{"formula": "In₃Cd₃P₃Se₂S", "sg": "Cm", "xc": "HSE06", "calculated bandgap [eV]": 1.40}
{"formula": "Au₃Rh₂IrFe₆", "sg": "C2/m", "xc": "PET-OMat-S (machine-learned potential)", "cell volume per atom [A^3/atom]": 14.1}
{"formula": "Pt3S4TeSe", "sg": "Cm", "xc": "HSE06+D3(BJ)", "remark": "doubtful: it relaxed to a cell whose proportions differ from the given one's by over 8%", "cell volume per atom [A^3/atom]": 18.6}
{"formula": "Pt₅ZrSb", "sg": "P4/mmm", "xc": "mBEEF", "average DOS within approximately ±0.2 eV of the Fermi level [states/eV per atom]": 0.481}